## MgNi6AsP3 (Amm2, #38)
r²SCAN results
DOS near E_F (about ±0.4 eV): 0.502 states/eV per atom
energy relative to the composition-weighted average of MgNi6As4 and MgNi6P4 in their P-6m2 forms: -2.674 meV/atom

## BaPbCa2SbBiS (I4mm, #107)
HSE06 results
V/N: 34 Å³/atom

## ordered B2CSe0.5S0.5 (I-4, #82)
HSE06 results
calculated energy band gap: 1.9 eV

## Mg2HfO4 (C2/m), (100) surface, 5.3 Å film
HSE06 results
surface energy σ: 0.8 J m-2

## VNICl3, S incorporated on the Cl sublattice (site 3 of 3) in a sheet, 16.7% S
r²SCAN results
remark: doubtful
vacuum work function: 6.7 eV

## 4H-AgI (P63mc, #186), 2D form, 2 layers
HSE06+D3 results
conduction band minimum below the vacuum level: 3.5 eV

## MgLaCoAl2 (P4/mmm), neutral Al vacancy, 30-atom cell, from the pure elements
LDA results
formation energy E_f: 2.9 eV

## ordered WSe0.5Te1.5 (Cm, #8), 2D form, 3 layers
r²SCAN+rVV10 results
cleavage energy E_cl: 0.4 J m-2

## NiB (Cmcm, #63), C incorporated on the B sublattice, 12.5% C
PBEsol results
DOS near E_F (about ±0.4 eV): 0.353 states/eV per atom

## Ga3AlNP3 (P3m1, #156), neutral Ga interstitial, 32-atom cell, from the pure elements
HSE06 results
remark: doubtful: it includes the strain energy of another functional's geometry
formation energy E_f: 2.1 eV

## L12 PtCu3, Bi incorporated on the Cu sublattice, 1 in 24
HSE06 results
DOS near E_F (about ±0.4 eV): 0.191 states/eV per atom

## La3Pd5Si (C2/m, #12), Ag incorporated on the Pd sublattice (12-fold site), 1 in 20
rVV10 results
remark: doubtful: it includes the strain energy of another functional's geometry
substitution energy: 1.0 eV

## ordered Mg0.125Cd0.875O (P3m1, #156), Cu incorporated on the Cd sublattice (site 1 of 3), 7.14% Cu
r²SCAN results
total spin magnetic moment of the cell: 1.062 μ_B
maximum local spin moment: 0.697 μ_B

## TiBi2 (I4/mcm)
PBEsol results
V/N: 23 Å³/atom

## ordered Hf0.5Zr0.5S1.5Te0.5 (Pm, #6), 2D form, 2 layers
r²SCAN+D3(BJ) results
cleavage energy E_cl: 0.3 J m-2

## Hf5In3 (P63/mcm), Ta substituting for Hf (8-fold site), 1 in 20
BLYP results
DOS near E_F (about ±0.4 eV): 0.867 states/eV per atom

## ordered Hf0.5Ti0.5Ga2Al3 (I-42m, #121)
PBEsol results
V/N: 17 Å³/atom

## NiAs-type SnCu (P63/mmc, #194), As incorporated on the Cu sublattice, 25% As
HSEsol results
DOS near E_F (about ±0.4 eV): 0.341 states/eV per atom

## ordered CoAs0.25Sb0.75 (Pmm2, #25)
HSE06 results
DOS near E_F (about ±0.4 eV): 0.462 states/eV per atom

## Ti2Zn5Si (Pbam, #55), (100) surface, 8.2 Å film
PBEsol results
vacuum work function: 3.6 eV

## AcHO2 (P21, #4), (100) surface, 12.7 Å film
HSE06 results
ionisation energy: 5.3 eV

## LiF2H (R-3m, #166), (10-10) surface, 4.3 Å film
vdW-DF2 results
ionisation energy: 7.9 eV

## Rh2PtCuAl8 (C222, #21), neutral Al-on-Cu antisite, 48-atom cell, from the pure elements
PET-MAD-S 1.6 (machine-learned potential) results
formation energy E_f: 0.4 eV

## ScSe2 (C2/m, #12), (001) surface, 15.7 Å film
HISS results
conduction band minimum below the vacuum level: 4.0 eV